Task: estimate the r²SCAN with independent particles and HSE06's gap result for CuGeSbTeSe<sub>2</sub> (R3m).
Answer: spread of the absorption onset energy E<sub>onset</sub> between polarisations 0.03 eV, electronic contribution to the relative permittivity at the independent-particle level 32.66, theoretical maximum solar cell efficiency for a film 30 nm thick 12.0 % and optical absorption coefficient α at 589 nm 79.92 per μm

Task: estimate the DFT-r2SCAN result for La<sub>2</sub>Y<sub>5</sub>Ac<sub>4</sub>ScO<sub>18</sub> (P2<sub>1</sub>/c).
Answer: mean atomic volume 15.4 Å^3/atom